Calculated properties

At the ωB97M-V/SMD//B3LYP-D4 level, the transition state for aqueous cleavage of the Ga-N bond in the GaCl2(H2O)-NHGa(OH)2(H2O) cluster model of GaN by OH⁻ (3 further explicit waters, etchant at 1 mol/L, hydrolysis; at this point: Ga-N breaks) shows a Ga(central)–N(leaving) Wiberg index of 0.12, a net atomic charge of the gallium centre from intrinsic atomic orbitals of 1.03 e and a charge of the departing N atom in the intrinsic atomic orbital basis of -0.99 e.